Computed values

Within SCAN+rVV10, a neutral vacant copper site in Na2CuAs (Cmcm, orthorhombic) (simulation box of 32 atoms) (remark: doubtful: the moment doesn't fit the electron count, so bands are partly filled on this k-mesh) is found to have a net spin moment of the cell of 0.605 μB and a largest spin moment on one atom of 0.110 μB.
Within HSE06, ScRhAs (P-62m, hexagonal) is found to have a density of states within about 0.2 eV of the Fermi level of 0.486 states/eV per atom.
C substituting for P in Ga2AlN2P (P63mc) (1 in 6) was studied in r2SCAN, where its density of states within about 0.4 eV of the Fermi level equals 0.056 states/eV per atom.
A neutral xenon interstitial in LaOs2B2 (Fddd, orthorhombic) (simulation box of 30 atoms) was studied in HSE06, where its density of states within about 0.4 eV of the Fermi level equals 0.217 states/eV per atom.